Calculated properties

formula	space group	system	functional	remark	result
the gas-phase reaction Si(CH3)3(NHSi(CH3)3) + Si(OH)(CH3)(OSiH3)2 → Si(CH3)(OSiH3)2(OSi(CH3)3) + Si(CH3)3(NH2)	-	second reactant: a molecular model of a silanol beside a methyl; surface modeled: a low-k organosilicate	PBE0-D3(BJ)//ωB97X-D3(BJ)	not checked against measurements	molar reaction enthalpy Δ_rH at T = 298 K -58.8 kJ/mol
amorphous oxide with a metal composition of In:Ga:Zn = 2:2:1	-	O atom (bonded to 2 Ga and 1 Zn; 2.91 Å from the defect) at interstitial H (charge +1; as a hydroxyl; nearest metals Zn at 2.3 Å, Zn at 2.5 Å, In at 2.7 Å, Ga at 2.9 Å and Ga at 3.0 Å)	DFT-r2SCAN	not checked against measurements; a learned potential made the glass; includes a lasting rearrangement of the glass; without the cell's charged background, about 0.2 eV higher per unit of positive charge; with the core hole its sign may differ	initial-state oxygen 1s core-electron binding energy minus its mean value in the film without defects -0.11 eV; initial-state ΔBE(O 1s) vs. the same atom without the defect 0.02 eV
hexagonal tungsten carbide	P-6m2	single-crystalline, (11-20) top surface, in-plane current with I ⟂ [0001], specularity parameter p = 0 at all surfaces	r2SCAN + a Boltzmann size-effect model	not checked against measurements; its bulk resistivity comes from a calculation that missed its lab check	295 K resistivity of a 5 nm-thick film 37.3 μΩ cm; 295 K resistivity of a 10 nm-thick film 25.9 μΩ cm; 295 K resistivity of a 20 nm-thick film 19.5 μΩ cm
clean Ru(0001)	-	B atom (bonded to 3 Cl, and to 3 Ru of the surface) of intact adsorbed BCl3, surface coverage 0.99 nm⁻²	PBEsol ΔSCF on r2SCAN+rVV10 geometries	not checked against measurements; at best metastable, as a reacted form is lower	B 1s binding energy shift relative to B bonded to 3 Cl in gas-phase BCl3, with the work function of the adsorbate-free surface added -2.86 eV